DFT results

Ru2Al3 [I4/mmm], dissolved Pt, rich limits set by the pure elements or spontaneous vacancies, ignoring other compounds; r2SCAN (remark: this method missed its lab check; this route is in doubt); activation energy for Ru-vacancy-mediated diffusion at equilibrium under Ru-rich conditions, referenced to the most stable site 5.85 eV; Ru-rich equilibrium activation enthalpy of diffusion via V_Al, with its most stable site as the zero of energy 3.98 eV; Al-rich equilibrium activation enthalpy of diffusion via V_Ru, with its most stable site as the zero of energy 3.94 eV; activation energy for Al-vacancy-mediated diffusion at equilibrium under Al-rich conditions, referenced to the most stable site 8.45 eV